Computed values

ThCoSn in P6̄2m, #189 | r²SCAN | density: 10.80 g/cm³ | energy above competing phases: -3 meV/atom | cohesive energy: 5.08 eV/atom | states at Fermi level: 0.27 per eV per atom
Mg2PbSiP4 in I-4 | r²SCAN | density: 3.60 g/cm³ | energy above competing phases: 99 meV/atom | cohesive energy: 3.43 eV/atom
CuPO₃F in P2₁/c, #14 | r2SCAN+U | density: 3.33 g/cm³ | energy above competing phases: 26 meV/atom
Ag2CuAsS4 in I-4 | r²SCAN | density: 4.77 g/cm³ | energy above competing phases: 13 meV/atom | cohesive energy: 3.23 eV/atom
Cu₃GeS₄ in I4̄2m, #121 | r²SCAN | density: 4.53 g/cm³ | energy above competing phases: -17 meV/atom | cohesive energy: 3.85 eV/atom | states at Fermi level: 0.59 per eV per atom
arsenopyrite-type RhSb₂ | r²SCAN | density: 8.64 g/cm³ | energy above competing phases: -35 meV/atom | cohesive energy: 3.99 eV/atom [lab value: density = 8.89 g/cm³ (X-ray density)]
HfCuSi₂ in P4/nmm, #129 | r²SCAN | density: 8.23 g/cm³ | energy above competing phases: 9 meV/atom | cohesive energy: 5.39 eV/atom | states at Fermi level: 0.34 per eV per atom
Bi16Te3 in R-3m | r2SCAN+rVV10 | density: 9.24 g/cm³ | energy above competing phases: 3 meV/atom | cohesive energy: 2.61 eV/atom | states at Fermi level: 0.06 per eV per atom
orthorhombic Ni₃(AsO₄)₂ | r2SCAN+U | density: 5.52 g/cm³ | energy above competing phases: -25 meV/atom [lab value: Ni3(AsO4)2 (xanthiosite, P21/c): density = 5.37 g/cm³ (measured specific gravity)]
Sc₃Al in P6₃/mmc, #194 | r²SCAN | density: 3.08 g/cm³ | energy above competing phases: -13 meV/atom | cohesive energy: 4.21 eV/atom | states at Fermi level: 0.84 per eV per atom
ScNb2O6 in P42/mnm | r²SCAN | density: 5.07 g/cm³ | energy above competing phases: 49 meV/atom | cohesive energy: 6.89 eV/atom | states at Fermi level: 0.19 per eV per atom
Y2CuGe4O12 in P-1 | r²SCAN | density: 4.79 g/cm³ | energy above competing phases: 25 meV/atom | cohesive energy: 5.53 eV/atom